formula; symmetry; case; functional; remark; result
β-Si₃N₄(0001) with NH₂ and NH coverages of 6.0 and 6.0 nm⁻²; -; band of the rock of NH2 bonded to Hf (one mode per cell) at the reacting site before the step N-HfCl(NH2)2* + NH3 → N-Hf(NH2)3* + HCl (earlier: HfCl4 binds at N-H and loses Cl as HCl, then NH3 replaces the grafted group's Cl with NH2, releasing HCl (twice)), supercell cross-section 1.5 nm²; r2SCAN+rVV10; "such values missed their lab check in r2SCAN+rVV10; less sure, as it couples to atoms that were held"; "harmonic wavenumber 640 cm-1; harmonic wavenumber with D in place of H 479 cm-1"
hydroxylated (101) face of α-cristobalite SiO₂ with 4.9 OH nm⁻² present as single silanols; -; "band of the O-H stretch of OH bonded to Hf (the higher in wavenumber of 2 such; one mode per cell) at the reacting site after the step O-HfCl2(OH)* + H2O → O-HfCl(OH)2* + HCl (earlier: HfCl4 binds at O-H and loses Cl as HCl, then H2O replaces the grafted group's Cl with OH, releasing HCl), supercell cross-section 1.6 nm²"; rev-vdW-DF2; "such values missed their lab check in r2SCAN+rVV10; the product may have lower forms"; harmonic wavenumber 3816 cm-1
adsorbate-free Mo(110); -; "band of the antisymmetric deformation of CH3 bonded to Pt (mixed with the antisymmetric deformation of CH3 bonded to two Mo and Pt; 2 modes per cell) at the reacting site after the step Pt(MeCp)Me3 → Pt(MeCp)Me2* + Me*, supercell cross-section 1.1 nm²"; GGA-PBEsol; "such values missed their lab check in r2SCAN+rVV10; other bonds also changed, which the equation doesn't show; the product may have lower forms"; harmonic wavenumber (intensity-weighted mean) 1378 cm-1
bare Ir(111); -; band of the rock of CH3 bonded to Ir (2 modes per cell) at the reacting site after the step SiMe3* → SiMe2* + Me* (earlier: SiMe3(NMe2) dissociates at its bond to NMe2), 1.0 nm² cell; r2SCAN+rVV10; "such values missed their lab check in r2SCAN+rVV10; the product may have lower forms"; "harmonic wavenumber (intensity-weighted mean) 765 cm-1; harmonic wavenumber with D in place of H 564 cm-1"
bixbyite scandium(III) oxide; -; fluorine–hydrogen defect pair (F_O–Hᵢ), charge 0, C1 symmetry, local vibrational mode: the 3rd highest of 3; RPBE at r2SCAN's lattice; -; harmonic wavenumber (80-site cell, one k-point) 899 cm-1
adsorbate-free Ru(0001); -; "band of the rock of CH3 bonded to C (mixed with the twist of CH2 bonded to C and Zn; the highest in wavenumber of 4 such; one mode per cell) at the reacting site after the step ZnEt2 → ZnEt* + Et*, supercell cross-section 1.0 nm²"; r2SCAN+rVV10; "such values missed their lab check in r2SCAN+rVV10; the product may have lower forms"; "harmonic wavenumber 1238 cm-1; harmonic wavenumber with D in place of H 972 cm-1"
Si(100)-(2×1) with coadsorbed OH and H (one pair per dimer, all OH along one edge of the dimer row); -; gain peak (mostly the N-C stretch of CH2 bonded to C and N) in the infrared difference spectrum (after less before, reacting groups only, field normal to the surface, 20 cm-1 line width) of the step O-H* + Hf(NEtMe)4 → O-Hf(NEtMe)3* + HNEtMe, supercell cross-section 1.2 nm²; r2SCAN+rVV10; the product may have lower forms; harmonic wavenumber 1172 cm-1
surface-hydroxylated α-Al₂O₃(0001) with bridge-bonded OH at an areal density of 15.3 nm⁻²; -; band of the Al-O stretch of OH bonded to two Al (one mode per cell) at the reacting site after the step O-H* + SiCl4 → O-SiCl3* + HCl, supercell cross-section 1.4 nm²; GGA-PBEsol; "such values missed their lab check in r2SCAN+rVV10; the product may have lower forms; less sure, as it couples to atoms that were held"; harmonic wavenumber 669 cm-1
4H-carborundum; -; phosphorus–vacancy defect pair (P_Si–V_Si), 4H polytype, charge -2, C1 but nearly Cs symmetry, local vibrational mode: the 3rd highest of 3 found about its light atoms, mostly of atoms other than the defect's P, in a phonon gap; r²SCAN; its lab check passed, but had no case like this; "harmonic wavenumber 701 cm-1; harmonic wavenumber (¹³C in place of ¹²C at a C 1.86 Å from the defect's P) 683 cm-1"
2H-tungsten disulphide; -; carbon–nitrogen defect pair (C_S–N_S), 2H polytype, at the measured lattice, charge -1, C3v symmetry, local vibrational mode: the highest of 4, 2-fold degenerate; HSE; -; harmonic wavenumber 775 cm-1
amorphous InGaZnO₄ surface with 6.9 OH groups per nm²; -; band of the antisymmetric C-H stretch of CH3 bonded to C (6 modes per cell) at the reacting site before the step O-H* + O-SiH2(NHtBu)* → (O)2SiH2* + tBuNH2 (earlier: SiH2(NHtBu)2 binds at O-H and loses NHtBu as tBuNH2), supercell cross-section 1.2 nm²; rev-vdW-DF2; "such values missed their lab check in r2SCAN+rVV10; one small patch, and a learned potential made the glass"; harmonic wavenumber (intensity-weighted mean) 3000 cm-1
H-passivated Ge(111) surface with one H bonded to each top-layer Ge; -; "gain peak (mostly the rock of CH3 bonded to N; the lower in wavenumber of 2 such) in the infrared difference spectrum (after less before, reacting groups only, field normal to the surface, 20 cm-1 line width) of the step Ge-H* + Hf(NMe2)4 → Ge-Hf(NMe2)3* + HNMe2, supercell cross-section 1.2 nm²"; r2SCAN+rVV10; the product may have lower forms; harmonic wavenumber 1147 cm-1
zinc-blende Si₀.₅Ge₀.₅; -; boron–oxygen defect pair (B_Ge–Oᵢ), an ordered alloy, charge -1, Cs symmetry, local vibrational mode: the highest of 11, shared by the defect's B and O; RPBE at r2SCAN's lattice; -; harmonic wavenumber (64-site cell, one k-point) 1157 cm-1
monoclinic gallia; -; carbon–silicon defect pair (C_O–Si_Ga), charge -1, at a 4-fold site of O and a 4-fold site of Ga, Cs symmetry, local vibrational mode: the highest of 2, shared by the defect's C and Si; PBEsol at r2SCAN's lattice; its lab check passed, but had no case like this; harmonic wavenumber 986 cm-1
gallium(III) phosphide; -; nitrogen–tellurium defect pair (N_P–Te_P), charge +1, Cs symmetry, local vibrational mode: the 3rd highest of 3; RPBE at r2SCAN's lattice; -; harmonic wavenumber (64-site cell, one k-point) 466 cm-1
gallium(III) nitride; -; boron–fluorine defect pair (B_Ga–Fᵢ), charge -1, C3v symmetry, local vibrational mode: the highest of 7, shared by the defect's B and F; r²SCAN; -; "harmonic wavenumber 1161 cm-1; harmonic wavenumber (¹⁰B in place of ¹¹B at the defect's B) 1198 cm-1; harmonic wavenumber (¹⁵N in place of ¹⁴N at an N 2.16 Å from the defect's F) 1160 cm-1"
hydroxylated m-HfO₂(-111) with 2.3 terminal and 2.3 bridging OH groups per nm²; -; "band of the skeletal bend at Hf bonded to five O (mixed with the Hf-O stretch of O bonded to C and two Hf; 2 modes per cell) at the reacting site after the step O-H* + Hf(OMe)4 → O-Hf(OMe)3* + MeOH, supercell cross-section 1.3 nm²"; rev-vdW-DF2; "such values missed their lab check in r2SCAN+rVV10; the product may have lower forms; less sure, as it couples to atoms that were held"; harmonic wavenumber (intensity-weighted mean) 325 cm-1
α-quartz GeO2; P3121; vacancy of Ge next to interstitial H, charge 0, C1 symmetry, local vibrational mode: the 3rd highest of 4, in a phonon gap; HSE06 at r2SCAN's lattice; "its lab check passed, but had no case like this; may lie within the host's longitudinal optical band"; harmonic wavenumber 649 cm-1
hydroxyl-terminated hexagonal La₂O₃(0001) with a surface OH density of 10.0 nm⁻²; -; "band of the bend of OH bonded to three La (mixed with the antisymmetric La-O stretch of OH bonded to three La; the 6th highest in wavenumber of 6 such; 6 modes per cell), supercell cross-section 1.2 nm²"; r2SCAN+rVV10; "such values missed their lab check in r2SCAN+rVV10; one of several forms of this termination"; "harmonic wavenumber (intensity-weighted mean) 405 cm-1; harmonic wavenumber with D in place of H 319 cm-1"
HfZrO4; Pc; Al on Hf's site next to N on O's site, polar orthorhombic phase, Hf and Zr in alternate (001) planes, charge +1, at a 3-fold site of O, C1 symmetry, local vibrational mode: the only one, mainly a stretch of O-N; HSE06 at r2SCAN's lattice; its lab check passed, but had no case like this; harmonic wavenumber 1008 cm-1
gallium(III) antimonide; -; hydrogen–hydrogen defect pair (Hᵢ–Hᵢ), charge 0, C1 but nearly Cs symmetry, local vibrational mode: the highest of 4, mainly a stretch of H-H; HSE06 at r2SCAN's lattice; -; harmonic wavenumber (64-site cell, one k-point) 4096 cm-1